At the ωB97X-D3(BJ) level, the gas-phase reaction Zr(N(CH3)2)4 + cyclo[CH2SiH2CH2SiH2] → Zr(CH2SiH2CH2SiH2N(CH3)2)(N(CH3)2)3 (second reactant: a molecular model of a carbosilane ring of two Si; surface modeled: a low-k organosilicate) shows a length of the reacting Zr–N bond in the first reactant of 2.05 Å, a Mayer bond order of the first reactant's reacting zirconium–nitrogen bond of 0.90, a q_Hirshfeld(Zr) in the first reactant of 0.67 e, a d(Si–C) of the reacting bond in the second reactant of 1.89 Å, a second-reactant Mayer bond order for the Si–C bond that undergoes reaction of 1.03 and a Hirshfeld charge q(Si) at the reaction centre of the second reactant of 0.34 e.
According to B3LYP-D4/C-PCM, the first transition state in the aqueous cleavage of the Zr-N bond of Zr(OH)3-NH2 (a cluster model of the oxidised surface of a nitride of Zr) by H3PO4 (3 further explicit waters, etchant at 1 mol/L, a path on which the metal first binds the new group; at this point: Zr-O forms) has a r(Zr–N_leaving) of 2.366 Å, an imaginary frequency magnitude of 79 cm^-1, a length of the partially formed Zr-O bond of 2.974 Å and an angle between the forming bond and the leaving-group bond of 68 °.
According to B3LYP-D4/C-PCM, the first transition state in the aqueous cleavage of the Zr-N bond of Zr(OH)3-NH2 (a cluster model of the oxidised surface of a nitride of Zr) by HF with H3O⁺ (3 further explicit waters, etchant at 1 mol/L, its parts already together, a path on which the metal first binds the new group; at this point: Zr-F forms) has a r(Zr–N_leaving) of 2.311 Å, an imaginary frequency magnitude of 105 cm^-1, a length of the partially formed Zr-F bond of 2.961 Å and an angle between the forming bond and the leaving-group bond of 65 °.
According to ωB97X-D3(BJ), the gas-phase reaction Zr(N(CH3)2)4 + Si(OH)(NH2)3 → Zr(OSi(NH2)3)(N(CH3)2)3 + HN(CH3)2 (second reactant: a molecular model of a silanol on nitride; surface modeled: silicon nitride) has a length of the reacting Zr–N bond in the first reactant of 2.05 Å, a Mayer bond order of the first reactant's reacting zirconium–nitrogen bond of 0.90, a q_Hirshfeld(Zr) in the first reactant of 0.67 e, a d(H–O) of the reacting bond in the second reactant of 0.96 Å and a second-reactant Mayer bond order for the H–O bond that undergoes reaction of 0.94.
According to ωB97X-D3(BJ), gaseous Zr(NHMe)(OMe)3⁺ (doublet, cation of: trimethoxo(methylamido)zirconium) has a Zr-N internuclear distance of 2.287 Å, a central atom–ligand distance d(Zr–O) of 1.893 Å, a smallest ∠(N–Zr–O) of 102 °, a largest N–Zr–O bond angle of 105 °, a minimum bond angle θ(O–Zr–O) of 114 ° and a maximum O-Zr-O angle of 115 °.
At the ωB97X-D3(BJ) level, the transition state of the gas-phase reaction Zr(N(CH3)2)4 + cyclo[NHSiH2NHSiH2] → Zr(NHSiH2NHSiH2N(CH3)2)(N(CH3)2)3 (singlet path, step 2 of 2; second reactant: a molecular model of a silazane ring of two Si; surface modeled: silicon nitride) shows a Zr–N distance (bond broken in the reaction) of 2.30 Å, a MBO(Zr–N) for the bond broken during the reaction of 0.43, a Si–N distance (bond broken in the reaction) of 1.88 Å, a MBO(Si–N) for the bond broken during the reaction of 0.73, a Zr-N bond distance (bond that forms during the reaction) of 2.36 Å and a Mayer bond order of the Zr–N bond formed in the reaction of 0.36.
According to PBE0-D3(BJ), gaseous Zr(NMe2)3(OPh) has a distance from the central Zr to the ligand N atom of 2.033 Å, a distance from the central Zr to the ligand O atom of 1.984 Å, an intrinsic atomic orbital (IAO) charge of the central Zr atom of 1.43 e and a Bader charge of the central Zr atom of 2.44 e.
According to B3LYP-D4/C-PCM, the first transition state in the aqueous cleavage of the Zr-N bond of ZrF3-NHZr(OH)3 (a cluster model of the oxidised surface of a nitride of Zr) by HF2⁻ (3 further explicit waters, etchant at 1 mol/L, a path on which the metal first binds the new group; at this point: Zr-F forms) has a r(Zr–N_leaving) of 2.265 Å, an imaginary frequency magnitude of 85 cm^-1, a length of the partially formed Zr-F bond of 3.341 Å and an angle between the forming bond and the leaving-group bond of 81 °.
According to B3LYP-D4/C-PCM, the first transition state in the aqueous cleavage of the Zr-N bond of Zr(OH)3-NH2 (a cluster model of the oxidised surface of a nitride of Zr) by HF2⁻ (3 further explicit waters, etchant at 1 mol/L, a path on which the metal first binds the new group; at this point: Zr-F forms) has a r(Zr–N_leaving) of 2.420 Å, an imaginary frequency magnitude of 116 cm^-1, a length of the partially formed Zr-F bond of 2.943 Å and an angle between the forming bond and the leaving-group bond of 126 °.
According to ωB97X-D3(BJ), gaseous Zr(NH2)⁻ (triplet, anion of: amidozirconium) has a Zr-N internuclear distance of 2.078 Å.
According to B3LYP-D4/C-PCM, the intermediate in the aqueous cleavage of the Zr-N bond of ZrF3-NHZr(OH)3 (a cluster model of the oxidised surface of a nitride of Zr) by F⁻ (3 further explicit waters, etchant at 1 mol/L, a path on which the metal first binds the new group; at this point: with the bond whole and a new group other than water on the metal) has a r(Zr–N_leaving) of 2.297 Å, a Zr-O bond length (entering group) of 2.086 Å and an entering group–reaction centre–leaving group bond angle of 89 °.
At the ωB97X-D3(BJ) level, the reactant complex of the gas-phase reaction Zr(N(CH3)2)4 + SiH3NHSiH3 → Zr(N(SiH3)2)(N(CH3)2)3 + HN(CH3)2 (singlet; second reactant: a molecular model of an imide bridge; surface modeled: silicon nitride) shows a Zr–N distance (bond broken in the reaction) of 2.22 Å, a MBO(Zr–N) for the bond broken during the reaction of 0.51, a H–N distance (bond broken in the reaction) of 1.01 Å, a MBO(H–N) for the bond broken during the reaction of 0.89, a Zr-N bond distance (bond that forms during the reaction) of 2.39 Å and a Mayer bond order of the Zr–N bond formed in the reaction of 0.34.
According to ωB97X-D3(BJ), gaseous Zr(NH2)2⁺ (doublet, cation of: diamidozirconium) has a central atom–ligand distance d(Zr–N) of 1.960 Å and a ∠N–Zr–N of 109 °.
At the PBE0-D3(BJ) level, gaseous Zr(NMe2)4(PMe3) shows a distance from the central Zr to the ligand N atom of 2.076 Å, a distance from the central Zr to the ligand P atom of 2.940 Å, an intrinsic atomic orbital (IAO) charge of the central Zr atom of 1.32 e and a Bader charge of the central Zr atom of 2.40 e.
At the ωB97X-D3(BJ) level, gaseous Zr(NH2) (name: amidozirconium) (remark: a ground state's spin is unsure) shows a Zr-N internuclear distance of 1.985 Å.
At the ωB97X-D3(BJ) level, gaseous Zr(NMe2)2 (name: bis(dimethylamido)zirconium) (remark: a ground state's spin is unsure) shows a central atom–ligand distance d(Zr–N) of 2.003 Å and a ∠N–Zr–N of 124 °.